Computed values

* Co3PtNi2(11-20) surface (No. 156), 5.1 Å slab: HSEsol net spin moment 1.41 μB/atom
* RhPt3Al4 (No. 146), point defect Pd(Pt), site fraction 1/12: MACE-MPA-0 (machine-learned potential) substitution energy 0.26 eV
* LuCuAs2 (No. 129): rev-vdW-DF2 N(E) within ~0.2 eV of EF 0.210 states/eV per atom
* MoSSe (No. 58), two-dimensional structure, layer count 3: HISS+SOC (remark: doubtful) CBM effective mass 0.60 m0
* Y4RuCu3(110) surface (No. 123), 4.8 Å slab: DFT-r2SCAN N(E) within ~0.2 eV of EF 0.807 states/eV per atom
* copper monoxide (No. 131), point defect Cr(Cu), site fraction 1/16: r2SCAN+rVV10 (remark: doubtful: it includes the strain energy of another functional's geometry) substitution energy -3.89 eV
* Ta4AlGe (I422), As substituting for Ge, 1 in 4: r2SCAN+SOC (remark: doubtful: it includes the strain energy of another functional's geometry) substitution energy -0.12 eV
* TaNb2Mo3 (No. 35), point defect Zr(Ta), site fraction 1/4: DFT-PBEsol N(E) within ~0.4 eV of EF 0.757 states/eV per atom